{"formula": "Pb₂WO₅", "sg": "C2/m, monoclinic", "xc": "r2SCAN, averaged at 300 K", "direction-averaged hole mass [mₑ]": 2.21}